Within r2SCAN, an O atom (bonded to 1 In and 2 Ga; 3.91 Å from the defect) at interstitial H (charge +1; as a hydroxyl; nearest metals Ga at 2.5 Å, In at 2.7 Å, Zn at 3.0 Å, In at 3.2 Å and Ga at 3.6 Å) in melt-quenched amorphous InGaZnO4 (quench rate 270 K/ps) (remark: not checked against measurements; a learned potential made the glass; without the cell's charged background, about 0.2 eV higher per unit of positive charge; with the core hole its sign may differ) is found to have an initial-state O 1s core-level shift (CLS) from the mean O binding energy in the defect-free film of 0.22 eV and a defect-induced initial-state shift in the O 1s binding energy of the same atom of 0.01 eV.
Within r2SCAN, an O atom (bonded to 3 Ga; 2.50 Å from the defect) (the lower in shift of 2 such) at interstitial H (charge -1; as H on metal; nearest metals Ga at 1.5 Å, Ga at 1.9 Å, Ga at 2.9 Å, Ga at 3.2 Å and Ga at 3.3 Å) in amorphous Ga2O3 (remark: not checked against measurements; a learned potential made the glass; usually not the lowest form at this charge; without the cell's charged background, about 0.2 eV higher per unit of positive charge; with the core hole its sign may differ) is found to have an initial-state O 1s core-level shift (CLS) from the mean O binding energy in the defect-free film of 0.21 eV and a defect-induced initial-state shift in the O 1s binding energy of the same atom of -0.16 eV.
Within r2SCAN, an O atom (bonded to 3 Ga; 3.75 Å from the defect) at an O vacancy holding one H (charge +1; as H on metal; the missing O was bonded to 2 Ga and 1 Zn; nearest metals Ga at 1.9 Å, Ga at 2.0 Å, Ga at 3.2 Å, Ga at 3.3 Å and Zn at 3.5 Å) in amorphous Ga-Zn oxide (Ga:Zn = 5:1) (remark: not checked against measurements; a learned potential made the glass; without the cell's charged background, about 0.2 eV higher per unit of positive charge; with the core hole its sign may differ) is found to have an initial-state O 1s core-level shift (CLS) from the mean O binding energy in the defect-free film of 0.18 eV and a defect-induced initial-state shift in the O 1s binding energy of the same atom of -0.25 eV.
An O atom (neighbours Zn at 1.93 Å (which has 4 O), Zn at 1.97 Å (4 O), Zn at 2.02 Å (4 O), Zn at 2.05 Å (4 O)) in amorphous gallium-zinc oxide (1:5 Ga:Zn) (non-defective cell, melt-quench realization 2) was studied in r2SCAN (remark: not checked against measurements; a learned potential made the glass), where its initial-state O 1s core-level shift (CLS) from the mean O binding energy in the defect-free film equals 0.58 eV.